According to PBEsol, a (010) slab of Na2CrF4 [P2_1/c] (film 9.4 angstroms in thickness) has a maximum site-projected spin moment of 3.159 μB. At the BLYP level, the (101) surface of TiW4 [I4/m] (8.6 Å film) (remark: doubtful: it includes the strain energy of another functional's geometry) shows a surface energy γ of 2.57 J/m². According to HSE06, a neutral Sn-on-Mo antisite in MoSn5 [I4/mcm] (24-atom cell) has a D(E) averaged from about 0.4 eV below to about 0.4 eV above EF of 0.364 states/eV per atom. According to r²SCAN, Ge substituting for Ga in Nb4InGaB2 [P-6m2] (1 in 4) has a lattice parameter a of 3.223 Å, a unit-cell parameter c of 14.05 Å, an average distance from the dopant site to its 6 nearest neighbors of 2.813 Å and a per-atom volume change ΔV/V0 of -0.266 %. At the PET-OMat-S (machine-learned potential) level, Hf5Ru4In [P4/mmm] shows a bulk modulus of 143 GPa. At the HISS level, a (100) slab of SrPd2InSi [P4/nmm] (film 4.3 angstroms in thickness) (remark: doubtful) shows a D(E) averaged from about 0.2 eV below to about 0.2 eV above EF of 0.280 states/eV per atom. According to r2SCAN+D3(BJ), Sr on the Mg site in spinel magnesium orthogermanate (on 1 of 8 sublattice sites) has a substitution energy of 2.24 eV. According to PBEsol, a (0001) slab of YZr3 [P6_3/mmc] (film 10.4 angstroms in thickness) has a vacuum work function of 3.82 eV. At the PBEsol+DMFT level, Ti6CN2O3 [C2/m] shows a largest persistent d-electron local moment in the paramagnet of 0.134 μB, a largest equal-time local magnetic moment of any d shell of 1.484 μB and a quasiparticle mass renormalization of 1.227. According to r2SCAN+SOC, a neutral Ta-on-Zr antisite in ZrTa2 [Fd-3m] (24-atom cell, Zr-rich) has a ΔEf of 0.10 eV. According to PET-MAD-S 1.6 (machine-learned potential), the (100) surface of Fr2AsOF5 [I4mm] (9.5 Å film) has a surface energy γ of 0.18 J/m². At the PBEsol level, a (100) slab of Ag2Cu5 [I4/mmm] (film 5.5 angstroms in thickness) shows a D(E) averaged from about 0.2 eV below to about 0.2 eV above EF of 0.338 states/eV per atom. According to HISS+SOC, MgCd2Zn2S5 [Imm2] has a calculated bandgap energy of 3.23 eV. At the HSE06 level, a neutral Al-site vacancy in TiTa5Al2C4 [P-3m1] (48-atom host supercell, chemical potentials taken from the elemental phases) (remark: doubtful: it includes the strain energy of another functional's geometry) shows a ΔEf of 3.66 eV. At the HSE06 level, Cu on the Zn site (6-fold site) in MgZn3Sn2O8 [Imm2] (on 1 of 6 sublattice sites) shows a calculated widest band gap in the vicinity of the Fermi level of 2.886 eV, a calculated electronic gap between occupied and empty levels of 2.886 eV, a net magnetic moment of the simulation cell (spin only) of 1 μB and a maximum site-projected spin moment of 0.767 μB. At the HSE06 level, Mo10B5C [F222] (far pair) shows a D(E) averaged from about 0.4 eV below to about 0.4 eV above EF of 0.443 states/eV per atom.